Simulation summary

Q: What does HSE06 on r²SCAN geometries give for an O atom (bonded to 2 In and 1 Ga; 2.83 Å from the defect) at an O vacancy holding one H (charge -1; as H on metal; the missing O was bonded to 2 In and 2 Zn; nearest metals Zn at 2.1 Å, In at 2.2 Å, In at 2.3 Å, Zn at 2.3 Å and Ga at 3.4 Å) in low-density a-InGaZnO4 model with ρ = 5.24 g·cm⁻³ (remark: such values missed their lab check; a learned potential made the glass; it may ionize in a larger cell; metals trap two of the electrons, and in HSE06 such forms are almost never as stable as charge +1)?
A: The quadrupole coupling C_Q of ¹⁷O is 5.46 MHz.